Calculated properties

formula	case	functional	remark	result
AlN(0001) fully covered by NH₂ and NH₃ in a 3:1 ratio, one per top Al site	bis(ethylcyclopentadienyl)ruthenium adsorbed, simulation cell cross-section 1.00 nm²	r2SCAN+rVV10	crowded by its periodic images; the polar slab has an unscreened field	d_min(H_molecule–N_surface) 2.46 Å; net Bader charge of the adsorbed molecule -0.03 e
amorphous Si₃N₄ with 4.3 NH₂ and 4.3 NH per 100 Å² of surface	butanoic acid adsorbed, simulation cell cross-section 1.16 nm²	r2SCAN+rVV10	one patch of a glass that a learned potential made; the slab has a lower form	d_min(H_molecule–N_surface) 1.56 Å; d_min(O_molecule–H_surface) 1.89 Å; maximum relative elongation of the molecule's O–H bonds on adsorption 8 %; net Bader charge of the adsorbed molecule -0.11 e